First-principles data

Compound & Space group & Method & Average Bi-site bond length (first coordination sphere) [Å] \\
\hline
ScBiO3 & Cm & GGA-PBEsol & 2.351 \\